Calculated properties

| crystal | space group | functional | remark | result |
|---|---|---|---|---|
| Pb2Cd2SeTe3 | I4/mmm | r2SCAN meta-GGA | - | ρ_calc 7.545 g/cm³; ⟨dNN⟩ 3.049 Å; lattice parameter along the a axis 6.201 Å; lattice constant c 12.60 Å; average Pb-site bond length (6 nearest neighbors) 3.117 Å |
| HfMgPtZn | P4/nmm | r2SCAN meta-GGA | - | ρ_calc 11.21 g/cm³; ⟨dNN⟩ 2.780 Å |
| AsAuZn | P6₃mc | DFT (PBEsol) | - | ρ_calc 9.309 g/cm³; ⟨dNN⟩ 2.477 Å; lattice parameter along the a axis 4.393 Å; lattice constant c 7.200 Å; average Au-site bond length (6 nearest neighbors) 2.606 Å |
| Sb2AlNAs2 | P-3m1 | r2SCAN meta-GGA | - | ρ_calc 6.330 g/cm³; ⟨dNN⟩ 2.583 Å; lattice parameter along the a axis 3.799 Å; lattice constant c 9.115 Å; average Sb-site bond length (3 nearest neighbors) 2.542 Å |
| Al5WCo4 | P4/mmm | r2SCAN meta-GGA | - | ρ_calc 7.650 g/cm³; ⟨dNN⟩ 2.470 Å; lattice parameter along the a axis 2.804 Å; lattice constant c 15.30 Å; d_avg (Al site to first-shell neighbours) 2.664 Å |
| CoMn₄Pt₃ | C2/m | r2SCAN meta-GGA | not the ground state | ρ_calc 12.31 g/cm³; ⟨dNN⟩ 2.635 Å; lattice parameter along the a axis 17.00 Å; cell parameter along the b axis 2.821 Å; lattice constant c 4.880 Å; β (conventional cell) 95.36 ° |
| S₂Se₄SnZr₂ | P3m1 | r2SCAN+D3(BJ) | - | ρ_calc 5.059 g/cm³; ⟨dNN⟩ 2.653 Å; lattice parameter along the a axis 3.759 Å; lattice constant c 18.27 Å; average Sn-site bond length (6 nearest neighbors) 2.693 Å |
| CuF₆Y | R3̄m | DFT (PBEsol) | - | ρ_calc 5.079 g/cm³; lattice parameter along the a axis 6.750 Å; average Y-site bond length (12 nearest neighbors) 2.505 Å |